crystal & system & theory & remark & energy (enthalpy) relative to AbA BcB stacking [meV per unit cell] & interlayer spacing between the facing atomic planes [Å] \\
\hline
a bilayer of MoSSe (Se-Mo-S from the bottom) on MoSSe (S-Mo-Se from the bottom) midway between AbA BcB and AbA CaC stacking & under a vertical pressure of 8 GPa, sites lettered from the bottom, anions in capitals & rev-vdW-DF2 & not checked against measurements; sensitive to the choice of valence shells & 62.67 & 2.794 \\